DFT results

1. ordered Ga<sub>0.4</sub>Al<sub>0.6</sub>N [Imm2], tin replacing aluminum (Sn<sub>Al</sub>) (site 2 of 2), 1 in 15: DFT-r2SCAN energy of substitution 5.74 eV
2. pyrochlore lutetium stannate, lanthanum replacing lutetium (La<sub>Lu</sub>), 1 in 8: r2SCAN+rVV10 energy of substitution 0.08 eV
3. ZrCuSiAs-type LaZnAsO [P4/nmm], copper replacing zinc (Cu<sub>Zn</sub>), 1 in 8: PET-OMat-S (machine-learned potential) energy of substitution 0.37 eV
4. YbPt<sub>3</sub> [Pm-3m], iron replacing platinum (Fe<sub>Pt</sub>), 1 in 24: DFT-r2SCAN (remark: doubtful: it includes the strain energy of another functional's geometry) energy of substitution 0.80 eV
5. stannite-type Cu<sub>2</sub>HgGeS<sub>4</sub>, arsenic replacing mercury (As<sub>Hg</sub>), 1 in 4: DFT-r2SCAN energy of substitution 1.86 eV
6. ScAsTe [P4/nmm], phosphorus replacing arsenic (P<sub>As</sub>), 1 in 8: DFT-r2SCAN energy of substitution 0.15 eV
7. V<sub>3</sub>W<sub>3</sub>Mo [P-1], titanium replacing molybdenum (Ti<sub>Mo</sub>), 1 in 4: DFT-PBEsol energy of substitution 0.37 eV
8. Sr<sub>2</sub>Cu<sub>3</sub>O<sub>5</sub> [Cmmm], lutetium replacing strontium (Lu<sub>Sr</sub>), 1 in 8: DFT-r2SCAN energy of substitution -1.95 eV
9. β-W-type Nb<sub>3</sub>In, titanium replacing niobium (Ti<sub>Nb</sub>), 1 in 24: DFT-PBEsol energy of substitution -0.25 eV
10. Co<sub>3</sub>Zn<sub>2</sub>Ge<sub>2</sub> [R-3m], palladium replacing cobalt (Pd<sub>Co</sub>) (11-fold site), 1 in 12: DFT (LDA) (remark: doubtful: it includes the strain energy of another functional's geometry) energy of substitution -0.15 eV
11. strontium pyrotantalate (Sr<sub>2</sub>Ta<sub>2</sub>O<sub>7</sub>) [Cmcm], hydrogen replacing oxygen (H<sub>O</sub>) (site 4 of 5), 1 in 28: DFT-PBEsol energy of substitution 4.87 eV
12. CdIn<sub>4</sub>P<sub>4</sub>S [R3m], germanium replacing indium (Ge<sub>In</sub>) (site 4 of 4), 1 in 16: MACE-MPA-0 (machine-learned potential) energy of substitution 0.92 eV
13. Ca2B2SiO7 [P-421m], S substituting for O (next to 2 B), 1 in 28: MACE-MPA-0 (machine-learned potential) energy of substitution 6.28 eV
14. orthorhombic copper(II) selenide, bromine replacing selenium (Br<sub>Se</sub>) (4-fold site), 1 in 18: PET-OMat-S (machine-learned potential) energy of substitution -0.01 eV
15. chrome carbide (Cr<sub>3</sub>C<sub>2</sub>) [Cmcm], cobalt replacing chromium (Co<sub>Cr</sub>) (site 1 of 2), 1 in 18: DFT-r2SCAN energy of substitution 0.65 eV
16. La<sub>3</sub>B<sub>2</sub>N<sub>4</sub> [Immm], fluorine replacing nitrogen (F<sub>N</sub>), 1 in 16: BEEF-vdW (remark: doubtful: it includes the strain energy of another functional's geometry) energy of substitution -2.15 eV
17. MnP-type palladium monosilicide [Pnma], gallium replacing palladium (Ga<sub>Pd</sub>), 1 in 16: DFT-r2SCAN energy of substitution 2.55 eV
18. MgScNi4 [F-43m], Zn substituting for Ni, 1 in 16: PET-OMat-S (machine-learned potential) energy of substitution -0.01 eV
19. α-PbO2-type germanium dioxide [Pbcn], lead replacing germanium (Pb<sub>Ge</sub>), 1 in 8: PET-OMAD-S (machine-learned potential) energy of substitution 3.61 eV
20. AuAl7 [Fm-3m], In substituting for Al (next to 12 Al), 1 in 56: SevenNet-0 (machine-learned potential) energy of substitution 0.79 eV
21. chalcopyrite silver aluminum sulfide, lead replacing silver (Pb<sub>Ag</sub>), 1 in 8: DFT-HSE06 (remark: doubtful: it includes the strain energy of another functional's geometry) energy of substitution 2.27 eV
22. MgLa2Zn3Ga4 [C222], Si substituting for Ga (site 2 of 3), 1 in 12: DFT-PBEsol energy of substitution 0.19 eV
23. YZrBi [I4/mmm], lead replacing bismuth (Pb<sub>Bi</sub>), 1 in 10: r2SCAN+rVV10 energy of substitution 0.51 eV
24. sodium trithiocarbonate (Na<sub>2</sub>CS<sub>3</sub>) [C2/c], zinc replacing sodium (Zn<sub>Na</sub>), 1 in 12: DFT (LDA) (remark: doubtful: it includes the strain energy of another functional's geometry) energy of substitution 1.59 eV